DFT results

Crystal	System	Method	Remark	Quadrupole coupling C_Q of ⁶⁷Zn [MHz]
am-InGaZnO4	Zn atom (bonded to 4 O; 2.35 Å from the defect) at interstitial H (charge +1; as a hydroxyl; nearest metals Zn at 2.3 Å, Zn at 2.6 Å, Zn at 2.6 Å, Zn at 2.7 Å and Ga at 2.8 Å)	HSE06 on r²SCAN geometries	such values missed their lab check; a learned potential made the glass	-18.5